H2N–Si–NH–Si(O)–H dimers | VASP (PBE, half hole) | oxygen 1s binding-energy shift ΔEB: -1.36 eV | Si 2p chemical shift for the left atom: 1.16 eV | Si 2p XPS shift of the right-hand atom: 1.33 eV
oxygen-bridged dimer HO–Si(O)–O–Si–PH2 at a strain of +0.5% | r²SCAN ΔSCF with a full core hole | oxygen 1s binding-energy shift ΔEB: -0.27 eV | Si 2p XPS shift of the right-hand atom: 1.26 eV